With r2SCAN meta-GGA, we obtain for BaIn2Te4 (space group I422) a ΔHf of -0.97 eV per atom.
With r2SCAN meta-GGA, we obtain for potassium metatitanate (space group Cmce) a ΔHf of -2.65 eV per atom. As measured, K2TiO3 (Cmcm) has a formation enthalpy of -1610 kJ/mol.
Calculations on Ba3Ag4Bi4 (space group Immm) with r2SCAN+rVV10 yield a ΔHf of -0.64 eV per atom.
Calculations on TaNi13Pd2Al4 (space group C2/m) with r2SCAN meta-GGA yield a ΔHf of -0.43 eV per atom.
Calculations on LuCoO3 (space group P63cm) with r2SCAN+U yield a ΔHf of -2.51 eV per atom.
With r2SCAN+rVV10, we obtain for SnGeSi2As4 (space group C2/m) a ΔHf of -0.03 eV per atom.
With r2SCAN meta-GGA, we obtain for thallium niobate (space group R3m) a ΔHf of -2.27 eV per atom.
Calculations on CsCaAu2As2 (space group P-3m1) with r2SCAN meta-GGA yield a ΔHf of -0.74 eV per atom.
Calculations on In(SeO4)(OH) (space group P21/c) with HSE06+D3 yield a ΔHf of -1.09 eV per atom.
Calculations on Pt2Ti3Mo2N4 (space group P-3m1) with r2SCAN meta-GGA yield a ΔHf of -1.14 eV per atom.
Calculations on LiBa4BiTe3 (space group Pbcm) with r2SCAN+rVV10 yield a ΔHf of -1.72 eV per atom.
With r2SCAN+rVV10, we obtain for MgCdS2 (space group P4/mmm) a ΔHf of -1.19 eV per atom.
Calculations on SmNiSb2 (space group P4/nmm) with r2SCAN meta-GGA yield a ΔHf of -0.79 eV per atom.
Calculations on RuVO2F6 (space group C2) with r2SCAN+rVV10 yield a ΔHf of -2.26 eV per atom.
With GGA-PBEsol, we obtain for PdTl2 (space group I4/mcm) a ΔHf of -0.17 eV per atom.
With r2SCAN+rVV10, we obtain for La6WO12 (space group R-3) a ΔHf of -3.56 eV per atom. In experiments on La6WO12 (phase not stated), the formation enthalpy is -6412 kJ/mol.